Compound  Symmetry  System  Method  Result  expt.
orthorhombic LaAu4Ge2 (130) surface  Cmmm  -  r²SCAN  work function φ 4.40 eV  -
hexagonal Zr5Sn3O (10-12) surface  P6_3/mcm  -  r²SCAN  work function φ 3.91 eV  -
monoclinic AgCd2GaS4 (10-1) surface  P2  -  r²SCAN  surface formation energy 0.48 J m-2  -
monoclinic Cd2Ge2AsP3 (100) surface  C2  -  r²SCAN  surface formation energy 0.76 J m-2  -
orthorhombic InAlN2  Pmc2_1  -  HSE06  calculated VBM–CBM gap 2.51 eV  Al0.5In0.5N (alloy, wurtzite, P63mc): optical gap 2.56 eV (film, sputtered on sapphire, degenerate n-type 10^20-10^21 cm-3, Burstein-Moss shifted)
monoclinic LaIn3I6  P2_1/c  -  HSE06  calculated VBM–CBM gap 2.76 eV  -
Zn2SiO4 phase III  -  substitutional cobalt impurity at the zinc site (Co_Zn)  the study of a defect in HSE06 (with r2SCAN's lattice and size correction)  HSE06 donor charge transition level below the conduction band minimum 3.58 eV; deepest defect level from the nearest band edge (HSE06) 1.12 eV  -
CaCuVO4(OH)  P212121  -  r²SCAN  G 43 GPa; elastic modulus 111 GPa  -